Calculated properties

| Crystal | Symmetry | Case | Theory | Remark | Energy of formation [eV] |
|---|---|---|---|---|---|
| Ag1 Al3 Cu4 | Pmma | Ag$_{\mathrm{Al}}^{0}$ (site 1 of 3), 32-atom cell, chemical potentials of the pure elements | MACE-MPA-0 (machine-learned potential) | - | 0.6 |
| Al1 Ca2 Cu4 Zn3 | P$\bar{4}$m2 | V$_{\mathrm{Zn}}^{0}$ (5-fold site), 30-atom cell, chemical potentials of the pure elements | hybrid DFT (HSE06) | doubtful: it includes the strain energy of another functional's geometry | 0.6 |